First-principles data

At the PBEsol ΔSCF on r²SCAN geometries level, the Ge_Al defect in α-Al2O3 (R-3c) (charge -1, atom: O with 3 Al at 1.79 to 1.90 Å and 1 Ge at 2.08 Å, 2.1 Å from the defect) (remark: such values missed their lab check) shows a core-level O 1s binding-energy shift (relative to the perfect crystal) of -1.25 eV. According to LAK on r²SCAN geometries, a Zn atom (neighbours O at 1.98, 1.99 and 2.01 Å; H at 1.67 Å; nearest metal Zn at 2.73 Å; 1.67 Å from the defect) at an O vacancy holding one H (charge +1; as H on metal; the missing O was bonded to 1 In, 1 Ga and 2 Zn; nearest metals Zn at 1.9 Å, Zn at 1.9 Å, In at 2.3 Å, Ga at 2.9 Å and Ga at 3.6 Å) in non-crystalline In–Ga–Zn oxide with [In]:[Ga]:[Zn] = 1:1:2 (remark: such values missed their lab check; a learned potential made the glass) has a quadrupole coupling C_Q of ⁶⁷Zn of 23.2 MHz and a field-gradient asymmetry η of 0.29. At the r²SCAN level, V_O defect in the interface region of a-ZrO2 on a-SiO2 (0.3 Å into the amorphous ZrO2 from interface 1, total charge 0, reaction: the O vacancy + H2 → 2 H on its cations) (remark: one path at one site in one model; the H2 is bound to the site; may include a change elsewhere in the stack; the reactants have a lower arrangement; not checked against measurements) shows a forward barrier of 0.12 eV and a reaction energy (final less initial state) of -1.16 eV. At the HISS level, a nearest-neighbor La_Hf–Vac_O pair in monoclinic HfO2 (P21/c) (O site, CN = 3 (Hf), d_avg = 2.08 Å, M = 0 μB (q = +1), 1 μB (q = 0)) (remark: the host also self-traps holes; such values missed their lab check) shows a vertical emission energy if radiative (hole capture at charge 0) of 3.26 eV and a vertical photoionization energy (hole release from charge +1) of 5.94 eV.